Simulation summary

* YScAlN3 [P3m1]: LDA density 5.102 g/cm³, mean distance to the nearest neighbour 2.194 Å, lattice constant a 3.157 Å, lattice constant c 7.651 Å, mean distance from the Al site to its 6 nearest neighbours 2.132 Å
* NaFe2As2 [I4/mmm]: PBE (remark: doubtful) density 5.286 g/cm³, mean distance to the nearest neighbour 2.538 Å, lattice constant a 3.638 Å, lattice constant c 13.51 Å, mean distance from the Na site to its 20 nearest neighbours 3.527 Å; vs lab value: a = 3.809, c = 12.441 Å (ThCr2Si2 type, metastable)